Formula	Symmetry	Case	Functional	Adhesion energy per unit area on Al(001) calculated with r2SCAN+rVV10 [J m⁻²]	W<sub>ad</sub>/W<sub>coh</sub> with Al(001) (r²SCAN+rVV10)
tetragonal ZrMoAl<sub>6</sub>	P4/mmm, #123	partner: Al(001)	r2SCAN+rVV10	3.18	1.30